DFT results

ScCo<sub>2</sub>Ag in P4/mmm by MACE-MPA-0 (machine-learned potential) → B<sub>0</sub> 129 GPa
Nb6C2ON3 in Cm by DFT-PBEsol → B<sub>0</sub> 287 GPa